Calculations on P replacing Ge (site 1 of 7) in ordered Sn0.25Ge1.75C (space group Cm) (1/21 substitution) with r2SCAN+D3(BJ) yield a density of states within about 0.4 eV of the Fermi level of 0.173 states/eV per atom.